r2SCAN predicts that ScCr4C4 (#87) (at 4 GPa) has a density of states N(E) averaged over approximately E_F ± 0.2 eV of 0.736 states/eV per atom. r2SCAN+D3(BJ)+SOC gives C5H7Cl2N5 (#62) a heat of formation of -0.30 eV per atom. PBEsol gives BaSrTe2 (#123) a bulk modulus B of 34 GPa. HSE06 gives Zn2MnPN4 (#38) a conduction-band effective mass of 0.45 m0. r2SCAN predicts that Ti2AlO5 (#63) has a density of states N(E) averaged over approximately E_F ± 0.4 eV of 0.398 states/eV per atom. r2SCAN50 predicts that C11H7N (#4) has a calculated E_g^dir of 5.781 eV. r2SCAN+rVV10 predicts that RuNiGe2Si2 (#166) has a density of states N(E) averaged over approximately E_F ± 0.2 eV of 0.366 states/eV per atom. EAM (force field) gives TiPdNiAl (#187) (-2% biaxial strain in the (10-10) plane) a mean atomic volume of 16.0 Å³/atom.